Simulation summary

reconstructed, F-bearing fluorinated monoclinic HfO₂(-111) surface with 4.6 HF adsorbed per nm², 1.31 nm^2 surface supercell | r2SCAN+rVV10 (remark: a rebuilt layer, which a real surface needn't reach) | mean Bader charge of added H bonded to 1 O 0.67 e | mean H-O bond length for added H bonded to 1 O 0.989 Å
fluorinated cubic bixbyite Y₂O₃(111) (initial bridging F density 3.1 nm⁻²) at an adsorbed HF coverage of 3.1 nm⁻², 1.94 nm^2 surface supercell | r2SCAN+rVV10 (remark: a rebuilt layer, which a real surface needn't reach) | mean Bader charge of added H bonded to 1 O 0.55 e | mean H-O bond length for added H bonded to 1 O 0.960 Å
initially bare m-WO₃(001) after adsorption of 3.7 HBr/nm², 1.08 nm^2 surface supercell | r2SCAN+rVV10 | mean Bader charge of added H bonded to 1 O 0.62 e | mean H-O bond length for added H bonded to 1 O 1.005 Å
TiO₂(001) (anatase, initially bare) after HCl adsorption to a surface coverage of 3.1 per square nanometer, 1.28 nm^2 surface supercell | r2SCAN+rVV10 (remark: a rebuilt layer, which a real surface needn't reach; the starting surface has a lower form) | mean Bader charge of added H bonded to 1 O 0.63 e | mean H-O bond length for added H bonded to 1 O 0.979 Å
a rearranged form of amorphous SiO2 with OH, after adsorbing 0.7 HCl per nm², 1.45 nm² cell | r2SCAN+rVV10 (remark: a rebuilt layer, which a real surface needn't reach; one patch of a glass that a learned potential made) | mean Bader charge of added H bonded to 1 O 0.64 e | mean H-O bond length for added H bonded to 1 O 0.973 Å
GaN(0001) having three Ga–NH₂ and one Ga–NH₃ per four top-layer Ga atoms, with 2.9 Ga–NH₂ per nm² then converted to Ga–Cl, 1.05 nm^2 surface supercell | r2SCAN+rVV10 (remark: the polar slab has an unscreened field) | mean Bader charge of added Cl bonded to 1 Ga -0.66 e | mean Cl-Ga bond length for added Cl bonded to 1 Ga 2.250 Å
initially clean TiN(100) after adsorption of 1.4 S atoms per nm², 0.71 nm^2 surface supercell | r2SCAN+rVV10 (remark: a rebuilt layer, which a real surface needn't reach) | mean Bader charge of added S bonded to 1 Ti -0.88 e | mean S-Ti bond length for added S bonded to 1 Ti 2.127 Å
diamond(111), with one H on each top C atom, after replacing 18.3 H per nm² by F, 0.88 nm^2 surface supercell | r2SCAN+rVV10 | mean Bader charge of added F bonded to 1 C -0.63 e | mean F-C bond length for added F bonded to 1 C 1.361 Å
a rearranged form of bare β-Si3N4(0001), after replacing 2.0 N per nm² by 3 Br each, 1.50 nm² cell | r2SCAN+rVV10 (remark: a rebuilt layer, which a real surface needn't reach) | mean Bader charge of added Br bonded to 1 Si -0.72 e | mean Br-Si bond length for added Br bonded to 1 Si 2.197 Å
SrO-terminated (001) surface of tetragonal SrTiO₃, bare before adsorbing 0.8 HBr per nm², 1.21 nm^2 surface supercell | r2SCAN+rVV10 | mean Bader charge of added H bonded to 1 O 0.55 e | mean H-O bond length for added H bonded to 1 O 0.976 Å
hydroxylated MgO(111), with 13.1 bridging OH per nm², after adsorbing 8.7 HCl per nm², 0.92 nm² cell | r2SCAN+rVV10 (remark: a rebuilt layer, which a real surface needn't reach) | mean Bader charge of added Cl bonded to 1 Mg -0.80 e | mean Cl-Mg bond length for added Cl bonded to 1 Mg 2.349 Å
initially unpassivated molybdenum (100) surface with bromine adsorbed to an areal density of 2.5 atoms/nm², 0.79 nm^2 surface supercell | r2SCAN+rVV10 (remark: r2SCAN+rVV10's magnetism here may be an artefact) | mean Bader charge of added Br bonded to 4 Mo -0.63 e | mean Br-Mo bond length for added Br bonded to 4 Mo 2.799 Å
initially bare RuAl(110), after adsorbing 8.0 N per nm², 1.00 nm² cell | r2SCAN+rVV10 (remark: a rebuilt layer, which a real surface needn't reach; r2SCAN+rVV10's magnetism here may be an artefact) | mean Bader charge of added N bonded to 3 Al -2.41 e | mean N-Al bond length for added N bonded to 3 Al 1.805 Å
initially bare NbN (100) (10.3 nm⁻² N → O), 0.78 nm^2 surface supercell | r2SCAN+rVV10 (remark: a rebuilt layer, which a real surface needn't reach) | mean Bader charge of added O bonded to 4 Nb -1.30 e | mean O-Nb bond length for added O bonded to 4 Nb 2.190 Å
initially bare GaAs(110), after adsorbing 11.8 F per nm², 1.35 nm² cell | r2SCAN+rVV10 (remark: a rebuilt layer, which a real surface needn't reach) | mean Bader charge of added F bonded to 2 Ga -0.76 e | mean F-Ga bond length for added F bonded to 2 Ga 1.914 Å
initially clean cubic TaN(100) after adsorption of 7.8 O atoms per nm², 0.77 nm^2 surface supercell | r2SCAN+rVV10 (remark: a rebuilt layer, which a real surface needn't reach; r2SCAN+rVV10's magnetism here may be an artefact; the starting surface has a lower form) | mean Bader charge of added O bonded to 2 Ta -1.19 e | mean O-Ta bond length for added O bonded to 2 Ta 1.938 Å
HBr/α-Al₂O₃(1-102) adsorption system (1.6 molecules nm⁻², initially clean surface), 1.22 nm^2 surface supercell | r2SCAN+rVV10 | mean Bader charge of added H bonded to 1 O 0.61 e | mean H-O bond length for added H bonded to 1 O 0.994 Å
initially clean, unterminated 4H-SiC(11-20) after adsorbing 3.7 nm⁻² of Cl, 1.07 nm^2 surface supercell | r2SCAN+rVV10 | mean Bader charge of added Cl bonded to 1 Si -0.78 e | mean Cl-Si bond length for added Cl bonded to 1 Si 2.060 Å
initially bare Rh(111), after adsorbing 16.1 O per nm², 0.75 nm² cell | r2SCAN+rVV10 (remark: r2SCAN+rVV10's magnetism here may be an artefact) | mean atoms-in-molecules (AIM) charge on added O attached to 3 Rh in an fcc hollow -0.69 e | mean bond length d_O–Rh of an fcc-site O adatom bonded to 3 Rh 1.932 Å